compound, space group, case, functional, cell volume per atom [Å³ per atom]
In3Au4Sb, Fmmm, -, MACE-MPA-0 (machine-learned potential), 23.9
ordered AlP0.4As0.6, I-4m2, -, PET-MAD-S 1.6 (machine-learned potential), 21.9
AgAlMo8Nb4Ti2, C2/m, +0.8% uniaxial strain along [100], MACE-MPA-0 (machine-learned potential), 16.6
BiBa2Br, R-3m, -, PET-OMat-S (machine-learned potential), 44.9